Calculated properties

crystal	space group	system	theory	remark	formation energy [eV]
As5 Ga6 Sb1	P31m, #157	neutral native Ga interstitial, 36-atom cell, from the pure elements	LDA	doubtful: it includes the strain energy of another functional's geometry	1.6
As2 Ni4 Sb1 Sr1	P4/mmm, #123	neutral Ni on the As site, 32-atom cell, from the pure elements	r2SCAN	-	2.3
I3 Sc2	C2/m, #12	neutral Sc vacancy defect (4-fold site), 30-atom cell, Sc-rich	HSE06+D3(BJ)	doubtful: it includes the strain energy of another functional's geometry	2.8
ordered CaIn0.5Ga0.5N	P4mm, #99	neutral H interstitial defect, 24-atom cell, from the pure elements	PBEsol	-	-0.4
Ca5Zn2Al	Fmmm	neutral Zn-on-Al antisite, 32-atom cell, from the pure elements	r2SCAN+D3(BJ)	-	0.2
As1 Li1 Mn1	P4/nmm, #129	neutral Mn on the Li site, 24-atom cell, from the pure elements	PBEsol	-	1.8
In1 N7 Sc4 Y2	Imm2, #44	neutral In on the Y site (site 2 of 2), 28-atom cell, from the pure elements	r2SCAN	-	3.9
Sc3Cu2Zn	P-3m1	neutral Zn vacancy, 36-atom cell, from the pure elements	HSE06	doubtful: it includes the strain energy of another functional's geometry	1.4